First-principles data

Formula & Symmetry & System & Theory & Remark & Result & experiment \\
\hline
NbW3S7Se & Pm & uniaxial [010] strain of -1.5% & PBE+D3(BJ) & - & cell parameter a 5.576 Å; lattice parameter b 3.158 Å; lattice parameter c 12.08 Å; ρ 7.398 g/cm^3; mean nearest-neighbor separation 2.419 Å; shortest S–neighbor distance in the first coordination shell 2.401 Å & - \\
Li3SeS2 & P4/mmm & - & PBE & - & cell parameter a 2.948 Å; lattice parameter c 10.99 Å; ρ 2.849 g/cm^3; mean nearest-neighbor separation 2.685 Å; shortest Se–neighbor distance in the first coordination shell 2.948 Å; longest Se–neighbour distance in the first coordination sphere 3.004 Å & - \\
Sn2PI & Pmc21 & under biaxial strain of -2.25% in the (100) plane & rev-vdW-DF2 & - & cell parameter a 4.160 Å; lattice parameter b 4.959 Å; lattice parameter c 11.77 Å; ρ 5.406 g/cm^3; mean nearest-neighbor separation 2.732 Å; shortest Sn–neighbor distance in the first coordination shell 2.530 Å & - \\
Sn5S2Se3 & R-3m & - & PBE & - & cell parameter a 4.224 Å; lattice parameter c 51.71 Å; ρ 5.577 g/cm^3; mean nearest-neighbor separation 2.979 Å & - \\
BaAl2ZrO6 (barium aluminum zirconium oxide) & P4/mmm & - & PBE & - & cell parameter a 3.783 Å; lattice parameter c 7.543 Å; ρ 5.824 g/cm^3; mean nearest-neighbor separation 2.018 Å & - \\
Pb3Sn2ZnS6 (lead tin zinc sulfide) & P4mm & - & r²SCAN & - & cell parameter a 4.137 Å; lattice parameter c 17.50 Å; ρ 6.193 g/cm^3; mean nearest-neighbor separation 2.638 Å; shortest Sn–neighbor distance in the first coordination shell 2.694 Å; longest Sn–neighbour distance in the first coordination sphere 2.926 Å & - \\
TmFe9Cu2 & R-3m & - & PBE & - & cell parameter a 4.819 Å; lattice parameter c 23.29 Å & - \\
dicobalt silicide & P63/mmc & at 6 GPa & r²SCAN & - & cell parameter a 3.825 Å; lattice parameter c 4.788 Å; ρ 7.988 g/cm^3; mean nearest-neighbor separation 2.270 Å; average distance from the Co site to the atoms in its nearest-neighbour shell 2.445 Å & Co2Si (Pnma) at ambient pressure: density 7.46 g/cm³ (X-ray) \\
δ2-molybdenum mononitride & - & - & PBE & - & cell parameter a 2.855 Å; lattice parameter c 5.689 Å; ρ 9.094 g/cm^3; mean nearest-neighbor separation 2.177 Å; shortest N–neighbor distance in the first coordination shell 2.177 Å; longest N–neighbour distance in the first coordination sphere 2.177 Å & MoN (hexagonal): density 9.2 g/cm³ (298 K) \\
Dy2SmMn2Ge2 (dysprosium samarium manganese germanide) & Pbcm & - & PBE & - & cell parameter a 5.941 Å; lattice parameter b 7.676 Å; lattice parameter c 13.14 Å & - \\
hcp Fe & P63/mmc & +1% biaxial strain in the (0001) plane & PBEsol & - & cell parameter a 2.451 Å; lattice parameter c 3.820 Å; ρ 9.330 g/cm^3; mean nearest-neighbor separation 2.377 Å; shortest Fe–neighbor distance in the first coordination shell 2.377 Å; longest Fe–neighbour distance in the first coordination sphere 2.451 Å & unstrained Fe (Fe I, Im-3m): density 7.84 g/cm³ \\
Cd4S3Se & C2/m & under biaxial strain of -1.5% in the (001) plane & r²SCAN & - & cell parameter a 12.75 Å; lattice parameter b 3.844 Å; lattice parameter c 6.850 Å; ρ 6.277 g/cm^3; mean nearest-neighbor separation 2.705 Å; shortest Se–neighbor distance in the first coordination shell 2.783 Å & - \\
Ba2TiSnO6 (barium titanium tin oxide) & Pmm2 & under biaxial strain of -1.5% in the (001) plane & PBE & - & cell parameter a 4.036 Å; lattice parameter b 8.018 Å; lattice parameter c 4.239 Å; ρ 6.502 g/cm^3; mean nearest-neighbor separation 2.133 Å; shortest Ti–neighbor distance in the first coordination shell 1.815 Å & - \\
Ga3P2As & P3m1 & at 4 GPa & PBEsol & - & cell parameter a 3.838 Å; lattice parameter c 9.401 Å; ρ 4.793 g/cm^3; mean nearest-neighbor separation 2.333 Å; shortest Ga–neighbor distance in the first coordination shell 2.316 Å; longest Ga–neighbour distance in the first coordination sphere 2.407 Å & - \\
In4As3Sb & Cm & under biaxial strain of -1% in the (001) plane & PBEsol & - & cell parameter a 16.08 Å; lattice parameter b 4.333 Å; lattice parameter c 7.600 Å; ρ 5.679 g/cm^3; mean nearest-neighbor separation 2.650 Å; shortest As–neighbor distance in the first coordination shell 2.619 Å & - \\
Ti2NBr & Pmm2 & under biaxial strain of +0.75% in the (001) plane & PBE & - & cell parameter a 3.057 Å; lattice parameter b 3.166 Å; lattice parameter c 5.971 Å; ρ 5.448 g/cm^3; mean nearest-neighbor separation 2.303 Å; shortest Br–neighbor distance in the first coordination shell 2.690 Å & - \\
TaSe2 & P63/mmc & at 1 GPa & PBE+D3(BJ) & - & cell parameter a 3.412 Å; lattice parameter c 12.52 Å; ρ 8.918 g/cm^3; mean nearest-neighbor separation 2.591 Å; shortest Ta–neighbor distance in the first coordination shell 2.591 Å; longest Ta–neighbour distance in the first coordination sphere 2.591 Å & TaSe2 (2H, P63/mmc) at ambient pressure: a = 3.437 Å, density 8.669 g/cm³ \\
intermetallic MnCuZn2 & P4/mmm & - & PBE & - & cell parameter a 2.713 Å; lattice parameter c 7.206 Å; ρ 7.804 g/cm^3; mean nearest-neighbor separation 2.626 Å & - \\
RbSrLaWO6 & F-43m & - & PBE & - & cell parameter a 8.633 Å; ρ 6.110 g/cm^3; mean nearest-neighbor separation 2.206 Å & - \\
InAu7O4 (indium gold oxide) & C2/m & - & PBE & doubtful & cell parameter a 7.235 Å; mean nearest-neighbor separation 2.113 Å; shortest O–neighbor distance in the first coordination shell 2.067 Å; longest O–neighbour distance in the first coordination sphere 2.130 Å & - \\
wurtzite ZnO & P63mc & -1% uniaxial strain along [11-20] & PBE & - & cell parameter a 3.290 Å; lattice parameter c 5.320 Å; ρ 5.461 g/cm^3; mean nearest-neighbor separation 2.001 Å; shortest Zn–neighbor distance in the first coordination shell 2.001 Å; longest Zn–neighbour distance in the first coordination sphere 2.009 Å & unstrained ZnO (P63mc): density 5.66 g/cm³ (300 K); unstrained ZnO (wurtzite, P63mc): a = 3.25 Å (bulk) \\
PbCd4Se5 & I4/mmm & at 3 GPa & PBE & - & cell parameter a 4.087 Å; lattice parameter c 28.52 Å; ρ 7.333 g/cm^3; mean nearest-neighbor separation 2.806 Å; mean bond length between the Cd site and its 6 nearest neighbours 2.867 Å & - \\
ScNbFe4 & P-6m2 & - & PBE & - & cell parameter a 4.876 Å; lattice parameter c 7.925 Å; ρ 7.352 g/cm^3; mean nearest-neighbor separation 2.556 Å; shortest Fe–neighbor distance in the first coordination shell 2.405 Å; longest Fe–neighbour distance in the first coordination sphere 2.471 Å & - \\
HfNi2Si2 (hafnium nickel silicide) & I4/mmm & uniaxial [001] strain of -2% & PBEsol & - & cell parameter a 3.742 Å; lattice parameter c 9.412 Å; ρ 8.873 g/cm^3; mean nearest-neighbor separation 2.361 Å; shortest Ni–neighbor distance in the first coordination shell 2.231 Å; longest Ni–neighbour distance in the first coordination sphere 2.231 Å & - \\